According to r²SCAN, interstitial O near the interfaces of the HfO$_2$/SiO$_2$/Si(001) structure (2.0 Å into the amorphous SiO2 from interface 2, the first interface of SiO2 with HfO2, bonded to 1 Hf + 1 Si at charge -2) (remark: one site in one model; shallow levels aren't counted) has a charge state stable for all Fermi levels in the Si band gap of -2 e.
According to HISS, Si on Al's site near the interface of Al2O3 on Si(001) (interface 2 (bottom Si(001) face against a-Al$_2$O$_3$), d = 1.6 Å into the Al$_2$O$_3$, site bonded to 4 O atoms) (remark: one site in one model; shallow levels aren't counted) has a charge state stable for all Fermi levels in the Si band gap of 1 e.
According to HSE06, interstitial O near the Si$_2$N$_2$O/Si(001) interface (2.6 Å deep in the amorphous Si$_2$N$_2$O measured from interface #2, number of Si bonds 3 for charge 0 e and 3 for charge -2 e) (remark: one site in one model; shallow levels aren't counted) has a charge state stable for all Fermi levels in the Si band gap of 0.00 e.
At the HISS level, an N vacancy with added H near the interface of Si3N4 on Si(001) (2.1 Å into the amorphous Si3N4 from interface 1) (remark: one site in one model; shallow levels aren't counted; includes a wider rearrangement of the stack; the defect moves or rebonds away from this site) shows a charge state stable for all Fermi levels in the Si band gap of 0.00 e.